Calculated properties

With DFT (r2SCAN), we obtain for VCrCoGa in F4̄3m a 4s-projected electron count per Ga site in the occupied bands of 1.2, an EF-referenced center of mass of the occupied Ga 4s partial DOS of -7.76 eV, a 4p-projected electron count per Ga site in the occupied bands of 2.7 and an EF-referenced center of mass of the occupied Ga 4p partial DOS of -3.65 eV. Calculations on Tl₂CaSnO₆ in R3 with DFT (r2SCAN) yield a minimum tin–oxygen bond distance d_min of 2.07 angstrom, a minimum thallium–oxygen bond distance d_min of 2.18 angstrom and a minimum calcium–oxygen bond distance d_min of 2.28 angstrom. With DFT (r2SCAN), we obtain for Pd8GaAl2 in Immm an interband imaginary permittivity ε″ at 3 eV of 10 and an interband imaginary permittivity ε″ at 5 eV of 4.9. Calculations on Rb4Y3SbS8 in R-3m with r2SCAN+rVV10 yield an E_form of -1.84 eV atom⁻¹. With DFT (r2SCAN), we obtain for YPdGa in P-6m2 an E_form of -0.90 eV atom⁻¹. Calculations on Sr2Ag4GaSn3 in P-4m2 with DFT (r2SCAN) yield a 5s-projected electron count per Sn site in the occupied bands of 1.6, an EF-referenced center of mass of the occupied Sn 5s partial DOS of -7.37 eV, a 5p-projected electron count per Sn site in the occupied bands of 3.4 and an EF-referenced center of mass of the occupied Sn 5p partial DOS of -2.31 eV. With DFT (r2SCAN), we obtain for BaSrAuGa in Amm2 a Ba-5d N(EF) per eV per Ba atom of 0.79, a Sr-4d N(EF) per eV per Sr atom of 0.60, an Au-5d N(EF) per eV per Au atom of 0.096, a Ga-4s N(EF) per eV per Ga atom of 0.015 and a Ga-4p N(EF) per eV per Ga atom of 1.25. Calculations on C₁₀H₁₀CdCl₄N₂ in C2/c with r2SCAN+rVV10 yield an electron effective mass mn* (density of states) of 11 m_0, a Nc at 300 K of 9.1e+20 cm⁻³, an E_CB2 − E_CB1 of 0.00 eV, a hole mass of 17 m_0, a mdh* of 13 m_0 and an effective density of states in the valence band at 300 K of 1.1e+21 cm⁻³. Calculations on Sr₂LaNbO₆ in P2₁/c with DFT (r2SCAN) yield a calculated energy gap of 3.73 eV. With r2SCAN+rVV10, we obtain for C₆H₈GdNO₉S in P1̄ a splitting between the top valence band and the next same-spin band of 0.01 eV and a magnitude of the VBM offset between spin channels of 0.01 eV. Calculations on YMg3Pt2 in C2/m with DFT (r2SCAN) yield a calculated energy gap of 0.00 eV. With DFT (r2SCAN), we obtain for KTiHF₆ in P1 an electron effective mass along a direction 2° from [100] of 28 m_0.